Task: estimate the DFT code (PBE) result for the [VV]⁰ point defect in the 3C polytype of SiC at (+2, +2, −0.5) percent strain.
Answer: zero-phonon energy E_ZPL 1.235 eV, Huang–Rhys vibronic coupling parameter S 0.837 and Stark dipole moment along z -3.19 D

Task: estimate the VASP (PBE, k-mesh) result for OV⁰ in 3C-SiC with side C.
Answer: zero-phonon energy E_ZPL 0.9537 eV, Huang–Rhys vibronic coupling parameter S 1.89 and τ_rad 99.0 ns

Q: What does our DFT code (PBE) give for the C_B(-1,0) C_B(1,1) C_N(0,0) C_N(1,0) defect in hBN?
A: The zero-phonon energy E_ZPL is 2.145 eV, the Huang–Rhys vibronic coupling parameter S is 1.89, the τ_rad is 10.2 ns, the excited-to-ground-state difference in static dipole moment (Δμ) is 11.4 D and the T_1 energy above the ground state is 1.75 eV.